crystal & system & theory & remark & ΔG of the reactant complex vs. separated reactants (25 °C) [kJ/mol] & Gibbs energy of activation Δ‡G for TS1 measured from the isolated reactants (formation of the B-O bond, 25 °C) [kJ/mol] & ΔG of the adduct intermediate with respect to the separate reactants at 25 °C [kJ/mol] & ΔG‡(TS2) with respect to the separated reactants for B–O bond scission at 25 °C [kJ/mol] & relative free energy of the product complex (PC) at 25 °C, with the sum of the isolated reactants set to zero [kJ/mol] \\
\hline
aqueous cleavage of the B-O bond of B(OH)2-OSi(OH)3 (a cluster model of borosilicate glass) by HO2⁻ (keeping its O-O bond) & associative attack at 1 molar etchant, with 3 more water molecules included explicitly & LC-ωPBE-D3(BJ)/SMD//B3LYP-D4 & this method missed its lab check & -11.8 & 12.4 & -33.7 & 18.7 & 1.1 \\